Computed values

Crystal  Space group  System  Theory  Remark  Result
V2N  P-31m  Mo migration by the interstitial mechanism  r²SCAN  -  Bader charge of Mo (at the transition state) -0.37 e; magnetic moment of Mo (at the transition state) 0 μB; relaxation volume (at the transition state) 17.9 Å³; shortest Mo-N distance (at the transition state) 2.20 Å; shortest Mo-V distance (at the transition state) 2.31 Å
aminated monoclinic HfO2(001), with 3.8 bridging NH2 and 3.8 bridging OH per nm²  -  Mo atom (in ClMoO2; bonded to 2 O and Cl, and to N and O of the surface) of the adsorbed product of the step N-H* + MoO2Cl2 → N-MoO2Cl* + HCl, coverage 0.95 per nm²  r²SCAN on r²SCAN+rVV10 geometries  the surface is metastable, as it has a lower form; the product may have lower forms  Bader charge of Mo (ground state) 2.54 e
adsorbate-free Mo(110)  -  surface Mo atom (bonded to 10 Mo, and to Cl and Al of the adsorbate; 0.1 Å above the adsorbate-free surface's top heavy atom) beside intact adsorbed AlMeCl2, 0.89 nm⁻² coverage  r²SCAN on r²SCAN+rVV10 geometries  at best metastable, as a reacted form is lower  Bader charge of Mo (ground state) 0.17 e; Bader charge of Mo (with the core hole, counting its charge) -0.28 e
adsorbate-free Pd(111)  -  Mo atom (in Cl4Mo; bonded to 4 Cl, and to 4 Pd of the surface) of the adsorbed product of the step MoCl5 → MoCl4* + Cl*, 0.95 nm⁻² coverage  r²SCAN on r²SCAN+rVV10 geometries  may be in another magnetic state; the product may have lower forms; may include a change of magnetic state  Bader charge of Mo (with the core hole, counting its charge) 1.15 e; local spin moment of Mo (with the core hole) 1.92 μB; adsorbate's gain of Bader electrons with the core hole (which overstates the charge transfer) 1.23
ZrC  Fm-3m  Mo migration by the interstitial mechanism  r²SCAN  -  Bader charge of Mo (at the transition state) 0.80 e; magnetic moment of Mo (at the transition state) 0 μB; relaxation volume (at the transition state) 26.0 Å³; shortest Mo-C distance (at the transition state) 1.95 Å; shortest Mo-Zr distance (at the transition state) 2.21 Å
single interstitial Mo atom in a-SrTiO<sub>3</sub>  -  0 charge state, average over supercells  r²SCAN  a learned potential made the glass  Bader charge of Mo (at the start of migration) 1.12 e; net spin moment (at the start of migration) 0.0 μB; distance from Mo to its nearest atom (at the start of migration) 1.94 Å; strain energy of the glass (at the start of migration) 5.21 eV